DFT results

| crystal | space group | case | method | remark | ω_max(Γ) [cm-1] |
|---|---|---|---|---|---|
| AgHg2AlTe4 | I-42m | at 1.5 GPa | DFT (PBEsol) | without LO-TO splitting | 308 |